Computed values

* ZnPd₃Sr₂Ge₄ in No. 115: r2SCAN interband contribution to ε_2 at 0.5 eV 61, interband contribution to ε_2 at 0.75 eV 39, interband contribution to ε_2 at 1 eV 26, interband contribution to ε_2 at 1.25 eV 20, interband contribution to ε_2 at 1.5 eV 19, interband contribution to ε_2 at 2 eV 10
* GeSe in R-3m: r2SCAN+rVV10 interband contribution to ε_2 at 0.5 eV 0.70, interband contribution to ε_2 at 0.75 eV 1.5, interband contribution to ε_2 at 1 eV 3.4, interband contribution to ε_2 at 1.25 eV 8.9, interband contribution to ε_2 at 1.5 eV 10, interband contribution to ε_2 at 2 eV 12
* Ti₆Sb₂P in No. 189: r2SCAN interband contribution to ε_2 at 3 eV 13, interband contribution to ε_2 at 5 eV 11
* InRu₆La₁₂ in No. 204: r2SCAN interband contribution to ε_2 at 0.5 eV 75, interband contribution to ε_2 at 0.75 eV 49, interband contribution to ε_2 at 1 eV 34, interband contribution to ε_2 at 1.25 eV 32, interband contribution to ε_2 at 1.5 eV 31, interband contribution to ε_2 at 2 eV 24
* Zn₆Pt₅Rh in No. 10: r2SCAN interband contribution to ε_2 at 3 eV 11, interband contribution to ε_2 at 5 eV 6.3
* SnSc₄C₂S in No. 187: r2SCAN interband contribution to ε_2 at 0.5 eV 1.1, interband contribution to ε_2 at 0.75 eV 1.4, interband contribution to ε_2 at 1 eV 3.6, interband contribution to ε_2 at 1.25 eV 11, interband contribution to ε_2 at 1.5 eV 16, interband contribution to ε_2 at 2 eV 14
* RhLaBa₂ in No. 160: r2SCAN interband contribution to ε_2 at 0.5 eV 48, interband contribution to ε_2 at 0.75 eV 32, interband contribution to ε_2 at 1 eV 22, interband contribution to ε_2 at 1.25 eV 18, interband contribution to ε_2 at 1.5 eV 15, interband contribution to ε_2 at 2 eV 12
* NbMo in P4/nmm: r2SCAN interband contribution to ε_2 at 3 eV 20, interband contribution to ε_2 at 5 eV 21
* Pu₂CeO₄ in No. 227: r2SCAN+U interband contribution to ε_2 at 0.5 eV 17, interband contribution to ε_2 at 0.75 eV 13, interband contribution to ε_2 at 1 eV 6.5, interband contribution to ε_2 at 1.25 eV 3.0, interband contribution to ε_2 at 1.5 eV 2.5, interband contribution to ε_2 at 2 eV 3.9
* Sn₂Zn₃CuPt in No. 194: r2SCAN interband contribution to ε_2 at 3 eV 12, interband contribution to ε_2 at 5 eV 6.5
* In₂Ru₃La₁₂ in No. 139: r2SCAN interband contribution to ε_2 at 0.5 eV 68, interband contribution to ε_2 at 0.75 eV 50, interband contribution to ε_2 at 1 eV 44, interband contribution to ε_2 at 1.25 eV 40, interband contribution to ε_2 at 1.5 eV 34, interband contribution to ε_2 at 2 eV 23
* Rh₂RuTa₃ in No. 74: r2SCAN interband contribution to ε_2 at 3 eV 24, interband contribution to ε_2 at 5 eV 13
* Sr₅Si₇ in No. 189: r2SCAN interband contribution to ε_2 at 0.5 eV 22, interband contribution to ε_2 at 0.75 eV 17, interband contribution to ε_2 at 1 eV 12, interband contribution to ε_2 at 1.25 eV 9.0, interband contribution to ε_2 at 1.5 eV 11, interband contribution to ε_2 at 2 eV 8.5
* AuIr₃Sr₂Sb₄ in No. 115: r2SCAN interband contribution to ε_2 at 0.5 eV 55, interband contribution to ε_2 at 0.75 eV 41, interband contribution to ε_2 at 1 eV 26, interband contribution to ε_2 at 1.25 eV 21, interband contribution to ε_2 at 1.5 eV 17, interband contribution to ε_2 at 2 eV 9.1
* RhMoV in No. 129: r2SCAN interband contribution to ε_2 at 0.5 eV 77, interband contribution to ε_2 at 0.75 eV 51, interband contribution to ε_2 at 1 eV 68, interband contribution to ε_2 at 1.25 eV 53, interband contribution to ε_2 at 1.5 eV 49, interband contribution to ε_2 at 2 eV 39
* NbZr₃Hf₃N₈ in No. 166: r2SCAN interband contribution to ε_2 at 3 eV 5.9, interband contribution to ε_2 at 5 eV 3.8
* K2LiMnCl6 in P-3m1: r2SCAN+U+rVV10 interband contribution to ε_2 at 3 eV 0.14, interband contribution to ε_2 at 5 eV 1.0
* AlPd₉Hf₂ in No. 123: r2SCAN interband contribution to ε_2 at 3 eV 19, interband contribution to ε_2 at 5 eV 7.9
* HfZr2C3 in C2/m: r2SCAN interband contribution to ε_2 at 0.5 eV 30, interband contribution to ε_2 at 0.75 eV 31, interband contribution to ε_2 at 1 eV 25, interband contribution to ε_2 at 1.25 eV 20, interband contribution to ε_2 at 1.5 eV 17, interband contribution to ε_2 at 2 eV 15
* Pd2PtZn5 in I4/mmm: r2SCAN interband contribution to ε_2 at 0.5 eV 104, interband contribution to ε_2 at 0.75 eV 65, interband contribution to ε_2 at 1 eV 60, interband contribution to ε_2 at 1.25 eV 29, interband contribution to ε_2 at 1.5 eV 16, interband contribution to ε_2 at 2 eV 7.8
* ScZrZn2 in P4/mmm: r2SCAN interband contribution to ε_2 at 0.5 eV 18, interband contribution to ε_2 at 0.75 eV 19, interband contribution to ε_2 at 1 eV 21, interband contribution to ε_2 at 1.25 eV 23, interband contribution to ε_2 at 1.5 eV 24, interband contribution to ε_2 at 2 eV 22
* GaIr in No. 198: r2SCAN interband contribution to ε_2 at 0.5 eV 34, interband contribution to ε_2 at 0.75 eV 27, interband contribution to ε_2 at 1 eV 16, interband contribution to ε_2 at 1.25 eV 16, interband contribution to ε_2 at 1.5 eV 24, interband contribution to ε_2 at 2 eV 20
* GaPt₂Ge in No. 11: r2SCAN interband contribution to ε_2 at 0.5 eV 34, interband contribution to ε_2 at 0.75 eV 22, interband contribution to ε_2 at 1 eV 20, interband contribution to ε_2 at 1.25 eV 21, interband contribution to ε_2 at 1.5 eV 23, interband contribution to ε_2 at 2 eV 20
* ZrPt5As in P4/mmm: r2SCAN interband contribution to ε_2 at 0.5 eV 77, interband contribution to ε_2 at 0.75 eV 40, interband contribution to ε_2 at 1 eV 29, interband contribution to ε_2 at 1.25 eV 24, interband contribution to ε_2 at 1.5 eV 26, interband contribution to ε_2 at 2 eV 29